formula, symmetry, case, functional, conduction band minimum below the vacuum level [eV]
monoclinic indium gallium telluride (InGaTe3), No. 5, "(100)-oriented surface, film thickness 6.4 Å", PBEsol, 4.75